Simulation summary

r²SCAN run on interstitial H in amorphous In-Sn-Zn oxide (In:Sn:Zn = 1:1:1), charge +1, as a hydroxyl whose O is bonded to Zn at 1.92 Å, Zn at 2.09 Å, In at 2.32 Å, with the next O 1.8 Å from H (remark: a learned potential made the glass; this method's wavenumbers just missed their lab check) finished: calculated harmonic O-H stretch frequency = 3351 1/cm, bond length d(O-H) = 0.984 angstrom, Bader charge of H = 0.61 e
r²SCAN run on hydrogen interstitial (H_i) in amorphous In-Sn oxide with In:Sn = 1:1, charge +1, as a hydroxyl whose O is bonded to In at 2.10 Å, Sn at 2.34 Å, In at 2.35 Å, with the next O 1.92 Å from H (remark: a learned potential made the glass; this method's wavenumbers just missed their lab check) finished: calculated harmonic O-H stretch frequency = 3586 1/cm, bond length d(O-H) = 0.974 angstrom, Bader charge of H = 0.61 e
r²SCAN run on hydrogen interstitial (H_i) in amorphous Sn-Zn oxide with Sn:Zn = 2:1, charge -1, as a hydroxyl whose O is bonded to Zn at 2.05 Å, Zn at 2.10 Å, Sn at 2.14 Å, with the next O 2.07 Å from H (remark: a learned potential made the glass; this method's wavenumbers just missed their lab check) finished: calculated harmonic O-H stretch frequency = 3636 1/cm, bond length d(O-H) = 0.970 angstrom, Bader charge of H = 0.59 e
r²SCAN run on H_i defect in amorphous In-Ga-Sn oxide, cation ratio In:Ga:Sn = 1:1:1, charge -1, as a hydroxyl whose O is bonded to Sn at 2.18 Å, In at 2.18 Å, In at 2.30 Å, with the next O 1.5 Å from H (remark: a learned potential made the glass; this method's wavenumbers just missed their lab check) finished: calculated harmonic O-H stretch frequency = 2491 1/cm, bond length d(O-H) = 1.028 angstrom, Bader charge of H = 0.62 e
r²SCAN run on hydrogen interstitial (H_i) in amorphous In-Ge oxide with In:Ge = 5:1, charge -1, as a hydroxyl whose O is bonded to In at 2.22 Å, In at 2.24 Å, In at 2.43 Å, with the next O 1.68 Å from H (remark: a learned potential made the glass; this method's wavenumbers just missed their lab check) finished: calculated harmonic O-H stretch frequency = 3090 1/cm, bond length d(O-H) = 0.995 angstrom, Bader charge of H = 0.61 e
r²SCAN run on hydrogen interstitial (H_i) in amorphous In-Sn oxide with In:Sn = 5:1, charge +1, as a hydroxyl whose O is bonded to In at 2.12 Å, In at 2.19 Å, In at 2.63 Å, with the next O 1.51 Å from H (remark: a learned potential made the glass; this method's wavenumbers just missed their lab check) finished: calculated harmonic O-H stretch frequency = 2610 1/cm, bond length d(O-H) = 1.021 angstrom, Bader charge of H = 0.63 e
r²SCAN run on H_i defect in amorphous In-W-Zn oxide, cation ratio In:W:Zn = 3:1:2, charge +1, as a hydroxyl whose O is bonded to In at 2.16 Å, In at 2.16 Å, with the next O 2.0 Å from H (remark: a learned potential made the glass; this method's wavenumbers just missed their lab check) finished: calculated harmonic O-H stretch frequency = 3597 1/cm, bond length d(O-H) = 0.974 angstrom, Bader charge of H = 0.61 e
r²SCAN run on hydrogen interstitial (H_i) in amorphous Sn-Zn oxide with Sn:Zn = 1:2, charge -1, as a hydroxyl whose O is bonded to Zn at 1.92 Å, Zn at 2.06 Å, Zn at 2.08 Å, with the next O 1.47 Å from H (remark: a learned potential made the glass; this method's wavenumbers just missed their lab check) finished: calculated harmonic O-H stretch frequency = 2837 1/cm, bond length d(O-H) = 1.007 angstrom, Bader charge of H = 0.65 e
r²SCAN run on interstitial H in amorphous In-Ti oxide (In:Ti = 5:1), charge -1, as a hydroxyl whose O is bonded to In at 2.29 Å, In at 2.30 Å, In at 2.31 Å, with the next O 1.52 Å from H (remark: a learned potential made the glass; this method's wavenumbers just missed their lab check) finished: calculated harmonic O-H stretch frequency = 2662 1/cm, bond length d(O-H) = 1.018 angstrom, Bader charge of H = 0.62 e
r²SCAN run on interstitial H in amorphous In-Mg-Zn oxide (In:Mg:Zn = 3:1:2), charge -1, as a hydroxyl whose O is bonded to In at 2.21 Å, In at 2.23 Å, In at 2.25 Å, with the next O 1.54 Å from H (remark: a learned potential made the glass; this method's wavenumbers just missed their lab check) finished: calculated harmonic O-H stretch frequency = 2450 1/cm, bond length d(O-H) = 1.031 angstrom, Bader charge of H = 0.62 e
r²SCAN run on interstitial H in amorphous In-Mg oxide (In:Mg = 5:1), charge +1, as a hydroxyl whose O is bonded to In at 2.18 Å, In at 2.30 Å, In at 2.36 Å, with the next O 2.53 Å from H (remark: a learned potential made the glass; this method's wavenumbers just missed their lab check) finished: calculated harmonic O-H stretch frequency = 3634 1/cm, bond length d(O-H) = 0.973 angstrom, Bader charge of H = 0.60 e
r²SCAN run on hydrogen interstitial (H_i) in amorphous In-Nb oxide with In:Nb = 5:1, charge -1, as a hydroxyl whose O is bonded to In at 2.22 Å, Nb at 2.26 Å, In at 2.27 Å, with the next O 1.72 Å from H (remark: a learned potential made the glass; this method's wavenumbers just missed their lab check) finished: calculated harmonic O-H stretch frequency = 3410 1/cm, bond length d(O-H) = 0.979 angstrom, Bader charge of H = 0.61 e